Calculated properties

amorphous SiO2 with a surface OH density of 4.1 nm⁻², band of the Si-O stretch of O bonded to Hf and Si (mixed with the motion of the slab's own bonds; the lower in wavenumber of 2 such; one mode per cell) at the reacting site before the step O-H* + (O)2Hf(C5H5)(NMe2)* → (O)3Hf(C5H5)* + HNMe2 (earlier: HfCp(NMe2)3 binds at O-H and loses NMe2 as HNMe2, then the grafted group loses NMe2 as HNMe2 to another O-H), cell area 1.5 nm² | PBEsol (remark: such values missed their lab check in r2SCAN+rVV10; one small patch, and a learned potential made the glass) | harmonic wavenumber: 933 cm⁻¹